Calculated properties

bare (0001)-oriented Ru relative to (0001)-oriented β-Si3N4 with surface group densities of 6.0 nm⁻² for OH and 6.0 nm⁻² for NH, initial uptake of tricarbonyl(trimethylenemethane)ruthenium after the inhibitor acetic acid (100 Pa; a full layer wherever it stays), gas-phase precursor at a pressure of 10 Pa by transition-state theory on r²SCAN+rVV10 (no better than guessing on published processes) (remark: this method missed its lab check on sticking probabilities; first steps on ideal surfaces, not a film's selectivity; the limits are for a further step that takes 1 s or no time; the slab has a lower form; this approach missed its lab check on selectivity; uptake on Ru(0001) is rough; uptake on hydroxylated Si3N4 may be too low) → lower limit of log10 of the uptake rate on Ru(0001) over that on hydroxylated Si3N4 (350 °C) -9.9, upper limit of log10 of the uptake rate on Ru(0001) over that on hydroxylated Si3N4 (350 °C) -7.5